{"formula": "ordered Zr₀.₇₅Ti₀.₂₅N", "sg": "Pm-3m", "case": "W substitutional on Ti, sublattice concentration 1/4", "xc": "MACE-MPA-0 (machine-learned potential)", "substitution energy [eV]": 2.94}
{"formula": "CdMgSSe", "sg": "Pmm2", "case": "N substituting for S, 1 in 8", "xc": "DFT (r2SCAN)", "substitution energy [eV]": 4.06}
{"formula": "Pd₂Si", "sg": "I4/mmm", "case": "Cd substitutional on Pd, (001)-oriented, in-plane biaxial strain of +1.5%, 1 of 16 sites doped", "xc": "DFT (PBEsol)", "substitution energy [eV]": 2.07}
{"formula": "In5AlAs6", "sg": "P1", "case": "Si substituting for As (site 4 of 6), 1 in 12", "xc": "r2SCAN+SOC", "remark": "doubtful: it includes the strain energy of another functional's geometry", "substitution energy [eV]": 1.85}